{"compound": "SrTeF6", "space_group": "C2/m", "system": "(100) surface, 8.9 Å film", "method": "hybrid DFT (HSE06)", "EA [eV]": 2.13}
{"compound": "Mg2Ta2Ir3", "space_group": "R-3m", "system": "Pt-for-Ir substitution (11-fold site), on 1 of 12 sublattice sites", "method": "PET-MAD-S 1.6 (machine-learned potential)", "substitution energy [eV]": -0.25}
{"compound": "YPt2Al3", "space_group": "P-3m1", "system": "neutral N interstitial, 54 atoms/cell", "method": "DFT-PBEsol", "N(E) within ~0.4 eV of E_F [states/eV per atom]": 0.355}
{"compound": "Bi5As3Se12", "space_group": "Pm", "method": "DFT (r2SCAN)", "remark": "doubtful: it relaxed to a cell whose proportions differ from the given one's by over 8%", "enthalpy of formation [eV atom⁻¹]": -0.27}
{"compound": "NiBi3", "space_group": "Pnma", "system": "(010) surface, 8.2 Å film", "method": "MACE-MPA-0 (machine-learned potential)", "specific surface energy [J/m²]": 0.45}
{"compound": "InGa3Al2Sb6", "space_group": "C2", "method": "r2SCANh", "calculated largest energy gap near the Fermi level [eV]": 1.152, "calculated E_LUMO − E_HOMO [eV]": 1.152}
{"compound": "MgCdPt3Si", "space_group": "R3m", "method": "DFT-PBEsol", "remark": "doubtful: the average over energy may be far from the value at the Fermi level itself, and can even change the other way", "N(E) within ~0.4 eV of E_F [states/eV per atom]": 0.262}
{"compound": "TiCo2Al2", "space_group": "R3m", "system": "(11-20) surface, 4.1 Å film", "method": "DFT (r2SCAN)", "remark": "doubtful: the cells may differ in a second way, such as a distortion that only some of them made, so their differences needn't come from the stated change", "N(E) within ~0.2 eV of E_F [states/eV per atom]": 0.839, "spin polarization P close to the Fermi level [%]": -18.43, "largest atomic spin magnetic moment [Bohr magnetons]": 1.665}
{"compound": "Hf2PdAu3(110) surface", "space_group": "P4mm", "system": "7.4 Å thick film", "method": "hybrid DFT (HSE06)", "N(E) within ~0.2 eV of E_F [states/eV per atom]": 0.431}
{"compound": "Ru(0001) surface", "space_group": "R-3m", "system": "17.1 Å thick film", "method": "WC", "N(E) within ~0.2 eV of E_F [states/eV per atom]": 0.999}
{"compound": "Nb4Pt5Ge5", "space_group": "P1", "system": "neutral Ge-site vacancy (4-fold site), 28 atoms per supercell, pure elements as reference", "method": "SevenNet-0 (machine-learned potential)", "formation energy [eV]": 2.61}
{"compound": "ordered Ga0.2Al0.8N(110) surface", "space_group": "I4/m", "system": "9.1 Å thick film", "method": "DFT (r2SCAN)", "EA [eV]": 2.49}